DFT results

crystal & symmetry & functional & formation energy per atom [eV per atom] \\
\hline
GaZn5Mn2 & #55 & r²SCAN & -0.12 \\
C28H18N4O4S4 & #2 & r2SCAN+rVV10 & 0.04 \\
HfCe2Rb3Se6 & #12 & r2SCAN+rVV10 & -1.80 \\
Ag5La6 & #71 & r²SCAN & -0.18 \\